DFT results

[r²SCAN] amorphous Ga-Zn oxide (Ga:Zn = 1:5), O atom (bonded to 3 Zn at 1.84 to 1.92 Å), defect-free, quenched sample 4 (remark: such values missed their lab check; a learned potential made the glass): NQCC C_Q for ¹⁷O = 3.21 MHz, EFG asymmetry parameter η = 0.19